First-principles data

* 4-atom Ni cluster on the β-Si3N4(10-10) surface terminated by 4.5 NH2 and 4.5 NH per nm², before reaction with the surface: rev-vdW-DF2 (remark: the same calculation in r2SCAN+rVV10 missed its lab check; an atom lies within the surface; a lower flat form between the capping groups may have been missed) energy of the heaped or upright form less the flat-lying form -0.41 eV
* cluster of 3 Pd atoms on α-cristobalite SiO2(101) with 4.9 surface F per nm², before reaction with the surface: r²SCAN+rVV10 (remark: this method missed its lab check; the flat form isn't level) energy of the heaped or upright form less the flat-lying form -0.27 eV